Calculated properties

| crystal | space group | functional | result |
|---|---|---|---|
| Pt2NiCo5 | Pbam, orthorhombic | r2SCAN | magnetisation 1.36 T; spin polarisation at Fermi level -66 % |
| CrZnP2O7 | P-1, triclinic | r2SCAN+U | magnetisation 0.38 T |
| CoNi14Zn | Amm2 | r2SCAN | magnetisation 0.78 T; spin polarisation at Fermi level -71 % |
| YCe3N4 | Cmmm, orthorhombic | r2SCAN | magnetisation 0.18 T; spin polarisation at Fermi level 72 % |
| manganese tetrafluoride | I41md, tetragonal | r2SCAN+U | magnetisation 0.61 T |
| HfV6Sn6 | P6/mmm | r2SCAN | magnetisation 0.038 T; spin polarisation at Fermi level 10 % |
| VNaRb2Br6 | Fm-3m, cubic | r2SCAN+U+rVV10 | magnetisation 0.076 T |
| Np5Sr5O18 | P-1, triclinic | r2SCAN+U | magnetisation 0.25 T |
| GdK2RbF6 | C2/m, monoclinic | r2SCAN | magnetisation 0.40 T |
| RuCoZr2 | Fm-3m, cubic | r2SCAN | magnetisation 0.19 T; spin polarisation at Fermi level 56 % |
| BaAgMnSe3 | P21/m | r2SCAN | magnetisation 0.31 T; spin polarisation at Fermi level 96 % |
| Pd14CrMg | P4/mmm, tetragonal | r2SCAN | magnetisation 0.11 T; spin polarisation at Fermi level 32 % |
| Zn8Co3Sc3 | Immm, orthorhombic | r2SCAN | magnetisation 0.25 T; spin polarisation at Fermi level 8 % |
| cesium manganate | Cc, monoclinic | r2SCAN+U | magnetisation 0.078 T |
| GaZn4Ni15 | P4/mmm, tetragonal | r2SCAN | magnetisation 0.36 T; spin polarisation at Fermi level -60 % |
| NpCsS2 | P63/mmc, hexagonal | r2SCAN+rVV10 | magnetisation 0.38 T |
| Ga2Cu3CaSb2O12 | Pn-3, cubic | r2SCAN+U | magnetisation 0.17 T |
| Y10SiSb5 | Pmc21, orthorhombic | r2SCAN+rVV10 | magnetisation 0.034 T; spin polarisation at Fermi level 0.0 % |
| GaCuLa2 | P4/mmm, tetragonal | r2SCAN | magnetisation 0.022 T; spin polarisation at Fermi level 3 % |
| Ti3Se5 | P-1, triclinic | r2SCAN | magnetisation 0.052 T; spin polarisation at Fermi level 29 % |
| MnNaCsSe3 | P21/m, monoclinic | r2SCAN+rVV10 | magnetisation 0.20 T; spin polarisation at Fermi level 100 % |
| Np2ScRb3S6 | C2/m, monoclinic | r2SCAN+rVV10 | magnetisation 0.29 T |
| Ir6FeV3 | P21/m, monoclinic | r2SCAN | magnetisation 0.086 T; spin polarisation at Fermi level -14 % |
| V4MgCu3O14 | P1, triclinic | r2SCAN+U | magnetisation 0.040 T |